Computed values

gaseous MoCl3(PMe3)2⁻ (triplet, anion of: trichlorobis(trimethylphosphine)molybdenum) was studied in ωB97X-D3(BJ), where its smallest Cl-Mo-P angle equals 83 degrees, its largest Cl-Mo-P angle equals 165 degrees and its P-Mo-P angle equals 93 degrees.